DFT results

Task: estimate the r2SCAN+SOC result for a neutral Cu vacancy (site 4 of 4) in Au3Cu7 in P-1 (30-atom cell).
Answer: average DOS within approximately ±0.4 eV of the Fermi level 0.278 states/eV per atom